Simulation summary

Q: What does hybrid DFT (HSE06) give for Zn₂WO₄ (space group Imm2, #44)?
A: The computed band gap is 1.72 eV.